| Compound | System | Method | Remark | Result |
|---|---|---|---|---|
| 5-layer stack of MoS2 in AbA BaB CbC BaB AbA stacking | stacking notation starts at the bottom, capitals mark anions | rev-vdW-DF2 with spin-orbit coupling | not checked against measurements | conduction band minimum relative to the vacuum above (at 0.53 of the way from Γ to K) -4.628 eV; share of the conduction band minimum on layer 1 from the bottom 7 %; share of the conduction band minimum on layer 2 from the bottom 23 %; share of the conduction band minimum on layer 3 from the bottom 40 %; share of the conduction band minimum on layer 4 from the bottom 23 %; share of the conduction band minimum on layer 5 from the bottom 7 % |
| a 5-layer stack of WSe2 in AbA BcB CaC AcA BaB stacking | sites lettered from the bottom, anions in capitals | HSE06 on r2SCAN+rVV10 geometries | not checked against measurements | conduction band minimum relative to the vacuum above (at 0.53 of the way from Γ to K) -3.582 eV; share of the conduction band minimum on layer 1 from the bottom 15 %; share of the conduction band minimum on layer 2 from the bottom 28 %; share of the conduction band minimum on layer 3 from the bottom 29 %; share of the conduction band minimum on layer 4 from the bottom 20 %; share of the conduction band minimum on layer 5 from the bottom 8 % |
| a 5-layer stack of BN in Ab Ca Ac Ba Ab stacking | sites lettered from the bottom, anions in capitals | HSE06 on r2SCAN+rVV10 geometries | not checked against measurements | conduction band minimum relative to the vacuum above (at M) -1.141 eV; share of the conduction band minimum on layer 1 from the bottom 12 %; share of the conduction band minimum on layer 2 from the bottom 36 %; share of the conduction band minimum on layer 3 from the bottom 33 %; share of the conduction band minimum on layer 4 from the bottom 16 %; share of the conduction band minimum on layer 5 from the bottom 3 % |